Computed values

A (111)-oriented surface of Ge7Pb in P-43m, cubic was studied in DFT-LDA, where its E_surf equals 0.9 J/m².
Within r²SCANh, LaBi15O24 in P1 is found to have a theoretical Eg of 3.5 eV.
half-Heusler AsIrZr in F-43m, cubic was studied in DD-r²SCANH with spin-orbit coupling, where its theoretical Eg equals 0.8 eV.
Mg2O5S in C2/m, monoclinic was studied in G0W0 with the Bethe-Salpeter equation (from r²SCAN), where its theoretical G0W0+BSE optical gap equals 7.41 eV, its lowest G₀W₀-BSE excitation energy at Q = 0 equals 7.42 eV and its theoretical electron–hole binding energy counted in the optical gap E_opt equals 0.91 eV.